Simulation summary

With HSE06, we obtain for N substituting for O near the a-HfO$_{2}$/a-In$_{3}$GaZn$_{2}$O$_{8}$ interface (a-In$_{3}$GaZn$_{2}$O$_{8}$ side, 0.5 Å from interface 1, local coordination 1 Ga + 1 Hf + 1 Zn) (remark: one site in one model; the glass itself may hold the carrier; includes a wider rearrangement of the stack; this method missed its lab check; includes rebonding) a Franck–Condon (vertical) transition level from charge 0 to -1, above E$_{v}$ of a-In$_{3}$GaZn$_{2}$O$_{8}$ of 2.88 eV, a lattice relaxation energy following the vertical 0 → -1 transition of 1.01 eV, a Franck–Condon (vertical) transition level from charge -1 to 0, above E$_{v}$ of a-In$_{3}$GaZn$_{2}$O$_{8}$ of 0.39 eV, a lattice relaxation energy following the vertical -1 → 0 transition of 1.47 eV and a ΔQ between the relaxed geometries of charge states 0 and -1 of 37.0 amu^½ Å.